DFT results

Within rev-vdW-DF2, BO adsorbed on the Ru (101̄5) facet is found to have a net adsorbate charge (Bader partitioning of the electron density) of -0.48 e, a change in work function due to adsorption of one adsorbate per 1.35 nm² of 0.11 eV and a wavenumber of the stiffest harmonic adsorbate mode of 1152 1/cm.